Q: What does GGA-PBEsol give for Mn at the Σ19 (331)[1-10] symmetric tilt grain boundary in fcc Cu (one solute atom per 1.11 nm²) (remark: the same calculation in r2SCAN missed its lab check)?
A: The impurity segregation energy from substitutional solution in bulk copper, energetically most favourable site (negative if bound) is -0.16 eV.